Simulation summary

According to optB88-vdW, Cu5MoNbTi (space group P4/mmm) has a density of states N(E) averaged over approximately EF ± 0.2 eV of 0.852 states/eV per atom.
At the SCAN level, Ti2MoCu (space group P4/mmm) shows a density of states N(E) averaged over approximately EF ± 0.2 eV of 0.949 states/eV per atom and an average Fermi velocity of 3.282 10⁵ m/s.
At the HSE06 level, Mo3NbRu2 (space group Amm2) shows a density of states N(E) averaged over approximately EF ± 0.2 eV of 0.579 states/eV per atom.
According to r²SCAN+SOC, MoV5 (space group P4/mmm) has a density of states N(E) averaged over approximately EF ± 0.2 eV of 1.409 states/eV per atom.
According to PBEsol, CS2Sc4Se (space group P2/m) has a density of states N(E) averaged over approximately EF ± 0.2 eV of 0.325 states/eV per atom, a G_VRH of 76.64 GPa, a VRH Young's modulus of 187.1 GPa, a Poisson's ratio from the Hill-averaged bulk and shear moduli of 0.221, a polycrystalline longitudinal sound velocity of 7.148 km s⁻¹ and an isotropic aggregate VS of 4.280 km s⁻¹.
At the AM05 level, Ba5In (space group P4/mmm) (+2.4% biaxial strain in the (100) plane) shows a density of states N(E) averaged over approximately EF ± 0.2 eV of 1.485 states/eV per atom.
According to rev-vdW-DF2, RuW2N3 (space group Cm) (on the lattice of TiW2N3) has a density of states N(E) averaged over approximately EF ± 0.2 eV of 0.438 states/eV per atom.
According to PBEsol, InPt2SrTi (space group I-4m2) has a density of states N(E) averaged over approximately EF ± 0.2 eV of 1.022 states/eV per atom, a G_VRH of 21.67 GPa, a VRH Young's modulus of 60.91 GPa, a c11 of 114.5 GPa, a c12 of 96.94 GPa and a c13 of 95.42 GPa.
According to HSEsol, AlCuNiZr (space group P-6m2) has a density of states N(E) averaged over approximately EF ± 0.2 eV of 0.492 states/eV per atom.
According to WC, GaPZr2 (space group R-3m) has a density of states N(E) averaged over approximately EF ± 0.2 eV of 0.322 states/eV per atom and an average Fermi velocity of 3.522 10⁵ m/s.
According to HSE03, HfInZnZr (space group P4mm) (on the lattice of HfTiZnIn) has a density of states N(E) averaged over approximately EF ± 0.2 eV of 0.740 states/eV per atom and an average Fermi velocity of 3.299 10⁵ m/s.
According to r²SCAN+rVV10, MnRh2 (space group C2/m) (remark: not the ground state) has a density of states N(E) averaged over approximately EF ± 0.2 eV of 1.021 states/eV per atom, an electron spin polarization in an energy window around EF of 41.37 % and a maximum spin magnetic moment on a single atom of 3.825 μB.